Simulation summary

[r²SCAN+rVV10] pristine C54 TiSi2(001), surface Ti atom (bonded to 8 Si, and to Cl and Hf of the adsorbate; level with the adsorbate-free surface's top heavy atom; one of 2 alike) beside intact adsorbed HfCl4, coverage 0.64 per nm² (remark: the thin slab distorts; the surface is metastable, as it has a lower form; partly dissociated, with a bond stretched by over 18%): shortest Ti–Si bond length = 2.56 angstrom, largest bonded Ti–Si distance = 2.91 angstrom, surface–adsorbate Ti–Cl bond length = 2.44 angstrom, surface–adsorbate Ti–Hf bond length = 3.19 angstrom